First-principles data

- clean Si(001)-2×1 with rebonded SB steps, reaction AsH2C(CH3)3(g) → AsHC(CH3)3* + H* (dissociative adsorption) at the two atoms of the upper terrace's last dimer (bare Si and bare Si), 4.73 nm² cell: RPBE//r²SCAN+rVV10 (remark: not checked against measurements; a bare dimer is flat rather than buckled in some state; other bonds change too; the steps were kept buckled, though a level form with spins is lower in some methods) E_ads before reaction (negative = bound) -0.72 eV
- α-cristobalite SiO2(101) with 4.9 single Si-OH groups per nm², reaction O-SiMe2(NMe2)* + N2O → O-SiMe(NMe2)(OMe)* + N2 (oxidant's insertion; following O-H* + SiMe2(NMe2)2 → O-SiMe2(NMe2)* + HNMe2; the grafted Si is bonded to one O of the surface), slab model with a 1.63 nm² lateral cell: ωB97M-V//r²SCAN+rVV10 with a CCSD(T) cluster correction (remark: not checked against measurements) E_ads before reaction (negative = bound) -0.28 eV, reaction energy from separated reactants to separated products -3.54 eV, pre-desorption reaction energy, from separated reactants to adsorbed products -3.71 eV, desorption energy of the volatile product 0.17 eV